Formula  Symmetry  System  Theory  Result  expt.
Ba1 Mg1 Pd2 Zn2  P-3m1  (11-20) in-plane biaxial strain of -0.5%  r²SCAN  a-axis lattice constant 4.421 Å; c-axis length 7.545 Å; theoretical density 6.536 g/cm³; mean nearest-neighbor separation 2.768 Å; shortest center-to-vertex distance in the Pd coordination polyhedron 2.554 Å; longest Pd bond length in the first coordination shell 2.880 Å  -
Cd1 Mg1 S3 Sn1  Cm  -  HSE06  a-axis lattice constant 6.721 Å; b-axis lattice constant 3.881 Å; c-axis length 9.604 Å; theoretical density 4.661 g/cm³; mean nearest-neighbor separation 2.713 Å; mean separation ⟨d⟩ between sulfur and its 6 closest neighbors 2.757 Å  -
Ag3 Al2 Ga1 Li3 Sc3  Imm2  (001) in-plane biaxial strain of +1%  r²SCAN  a-axis lattice constant 4.600 Å; b-axis lattice constant 13.80 Å; c-axis length 6.376 Å; theoretical density 4.946 g/cm³; mean nearest-neighbor separation 2.778 Å; shortest center-to-vertex distance in the Ga coordination polyhedron 2.773 Å  -
Au1 Mg1 N1 Ni2  P4/mmm  -  r²SCAN  a-axis lattice constant 3.810 Å; c-axis length 4.137 Å; theoretical density 9.751 g/cm³; mean nearest-neighbor separation 2.096 Å  -
Zr3GaN  Cmcm  -  r²SCAN  a-axis lattice constant 3.397 Å; b-axis lattice constant 11.42 Å; c-axis length 8.847 Å; theoretical density 6.918 g/cm³; mean nearest-neighbor separation 2.382 Å; mean separation ⟨d⟩ between zirconium and its 2 closest neighbors 2.278 Å  -
Al2 In1 Ni3  P4/mmm  -  r²SCAN  a-axis lattice constant 2.926 Å; c-axis length 9.014 Å; theoretical density 7.421 g/cm³; mean nearest-neighbor separation 2.507 Å  -
RbK3N4F2  Cm  at 15 GPa  r²SCAN  a-axis lattice constant 14.12 Å; b-axis lattice constant 3.085 Å; c-axis length 6.582 Å; theoretical density 3.480 g/cm³; mean nearest-neighbor separation 1.950 Å; shortest center-to-vertex distance in the Rb coordination polyhedron 2.580 Å  -
C1 Si1  P-6m2  uniaxial strain ∥ [11-20]: -1%  r2SCAN+rVV10  a-axis lattice constant 3.078 Å; c-axis length 6.830 Å; theoretical density 2.392 g/cm³; mean nearest-neighbor separation 1.770 Å; shortest center-to-vertex distance in the C coordination polyhedron 1.769 Å; longest C bond length in the first coordination shell 1.776 Å  unstrained C1 Si1 (phase not stated): density = 3160 kg/m³ (293 K, high purity)
Rh2Cu3  I4/mmm  at 16 GPa  r²SCAN  a-axis lattice constant 2.618 Å; c-axis length 17.11 Å; theoretical density 11.23 g/cm³; mean nearest-neighbor separation 2.496 Å; shortest center-to-vertex distance in the Cu coordination polyhedron 2.420 Å; longest Cu bond length in the first coordination shell 2.618 Å  -
Al1 N1 Sc2 Ti1  P4/mmm  -  r²SCAN  a-axis lattice constant 4.386 Å; c-axis length 4.144 Å; theoretical density 3.724 g/cm³; mean nearest-neighbor separation 2.309 Å  -
tetragonal HfO2  -  -  HSE06  a-axis lattice constant 3.556 Å; c-axis length 5.152 Å; theoretical density 10.73 g/cm³; mean nearest-neighbor separation 2.053 Å; shortest center-to-vertex distance in the O coordination polyhedron 2.053 Å; longest O bond length in the first coordination shell 2.053 Å  HfO2 (phase not stated): density = 10.01 g/cm³
Hf1 Se1 Te1  C2/m  (100) in-plane biaxial strain of -1.5%  r2SCAN+D3(BJ)  a-axis lattice constant 14.54 Å; b-axis lattice constant 3.813 Å; c-axis length 6.581 Å; theoretical density 7.711 g/cm³; mean nearest-neighbor separation 2.724 Å; shortest center-to-vertex distance in the Te coordination polyhedron 2.876 Å  -